Computed values

PBE0-D3(BJ) predicts that the gas-phase reaction Sc(tBu)3 → Sc(tBu)2 + tBu has an initial-state Sc-C bond length for the ligand that is lost of 2.167 Å, a Wiberg-Mayer bond order to the leaving group (total) of 0.65, a compliance-based force constant of the bond that breaks of 176 N/m, a Bader charge of the leaving ligand in the reactant of -0.59 e and a bond snapping energy (electronic, unrelaxed fragments) of 285 kJ/mol.

RPBE//rev-vdW-DF2 gives BH2OH* → BH2* + OH* on Mo(110) (remark: not checked against measurements) an energy change of the surface reaction, each species adsorbed on its own of -0.16 eV.

HSE06-D3(BJ)//r2SCAN+rVV10 gives the ligand transfer Cl* + Si(CH3)3(NMe2) → NMe2* + SiCl(CH3)3, which hands NMe2 to a top Ni atom (originally bonded to 5 Cl) on NiCl2(10-14) (lateral cell area of 1.44 nm²) (remark: not checked against measurements; its electronic state is in doubt) a ΔE_rxn (separated reactants → adsorbed products, before desorption) of 0.58 eV.

r2SCAN+rVV10 predicts that B-doped polar orthorhombic ZrO2 (Pca2₁) with B on 6.25% of cation sites and charge-compensating vacancies on 1.56% of O sites (mechanically free, single Zr30B2O63 SQS, monodomain, long axis as 1, polarization as 3, sign of P taken from the fluorite reference) (remark: not checked against measurements) has a piezoelectric strain coefficient d33 of -0.3 pm/V, a piezoelectric strain coefficient d31 of -1.4 pm/V, a piezoelectric strain coefficient d32 of -3.3 pm/V, a piezoelectric strain coefficient d15 of -1.9 pm/V, a piezoelectric strain coefficient d24 of 9.2 pm/V and a d33,f with in-plane substrate clamping, along c of -1.96 pm/V.

optB88-vdW//rev-vdW-DF2 gives CH2C(N)NH2 on the Ni/Si-terminated (111) surface of NiSi (remark: the same calculation in rev-vdW-DF2 missed its lab check) a formation energy w.r.t. CH4(g) + NH3(g) + H2(g) of 1.14 eV.

r2SCAN + SOC predicts that ε-NiIn in P6/mmm, hexagonal (r2SCAN-relaxed structure) has a ρ₀λ product along a (constant mean free path approximation) of 33.4 ×10⁻¹⁶ Ω m², a c-axis ρ₀λ figure of merit in the constant-mean-free-path approximation of 6.08 ×10⁻¹⁶ Ω m² and a product of bulk resistivity and electron mean free path ρ0λ (constant λ, conductivity averaged over directions) of 13.4 ×10⁻¹⁶ Ω m².

r2SCAN+rVV10//rev-vdW-DF2 predicts that the reaction Al(N(CH3)2)(C2H5)* → Al(N(CH3)2)* + C2H5* on Al-terminated Al3Ta(110) (remark: this method puts whole depositions too far uphill) has an energy change of the surface reaction, each species adsorbed on its own of 0.96 eV.

HSE06 predicts that interstitial vanadium inside the layer in free-standing monolayer 2H-MoS2 (remark: the same atoms are lower as another defect; a hybrid suits the metal reservoir poorly; not checked against measurements) has a formation energy for charge state q = 0, with μ_V from body-centered cubic V of 3.47 eV.

r2SCAN gives an interstitial W atom (W_{i}) in GaN (gallium nitride) (net charge +4 e) a Bader charge of one Ga atom 3.0 Å from the defect center of 1.62 e, a 2-atom average of the Ga net atomic charge (Bader) at 3.6 Å from the defect center of 1.64 e and a Bader charge of one N atom 3.7 Å from the defect center of -1.59 e.

r2SCAN+rVV10//rev-vdW-DF2 predicts that CHCCH* → CHC* + CH* on Cu(111) (remark: the same calculation in rev-vdW-DF2 missed its lab check) has a barrier height from the adsorbed reactant to the transition state of 1.77 eV.

rev-vdW-DF2 predicts that CH3OH adsorbate on Mo5Si3(110), Si-terminated (remark: this method missed its lab check) has an adsorption energy, with more negative values meaning stronger binding of -0.63 eV and a formation energy w.r.t. CH4(g) + H2O(g) + H2(g) of 0.54 eV.

ωB97X-D3(BJ) predicts that the post-reactive complex in the gas-phase abstraction reaction of RhF6 with CH3 to give RhF5 and CH3F (spin triplet) has a Rh–F separation for the bond that undergoes scission in the reaction of 2.12 Å, a Rh–F Mayer BO (bond cleaved in the reaction) of 0.27, a C–F distance (bond formed in the reaction) of 1.44 Å and a bond order (Mayer) of the C–F bond formed on going from reactants to products of 0.71.

scalar-relativistic CCSD(T) predicts that a neutral Si atom interacting with a neutral Lu atom in vacuum (lowest-lying state found, unrestricted orbitals) (remark: unlike r2SCAN's) has a net unpaired electron count at an internuclear distance of 0.6 Å of 1.

HISS predicts that a vacancy–Sn defect pair (VO–SnHf) in baddeleyite-type HfO2 (oxygen site having 3 hafnium neighbours, mean distance 2.08 Å, excess of spin-up over spin-down worth 1 μB at charge +1 and 0 μB at charge 0) (remark: one charge is never the lowest (negative U); such barriers missed their lab check, and real ones can be far lower) has a ΔEb for electron capture, q = +1 (classical, from potential energy curves along the configuration coordinate) of 0.72 eV and a Marcus barrier height for electron trapping at the defect with charge +1 of 0.48 eV.

scalar-relativistic MP2 gives an isolated pair of neutral F and Kr atoms (lowest electronic state found, head-on collision, by centre-of-mass energy) (remark: not checked against measurements) a classical turning point at 1000 eV of 0.4354 Å and a classical turning point at 3000 eV of 0.2841 Å.

r2SCAN+rVV10 gives Cr on In's site in In3AlAs4 in P-43m (an ordered alloy) a net atomic charge of Cr from Bader analysis, defect charge state +1 of 1.04 e, a net atomic charge of Cr from Bader analysis, defect charge state 0 of 1.04 e and a net atomic charge of Cr from Bader analysis, defect charge state -1 of 0.95 e.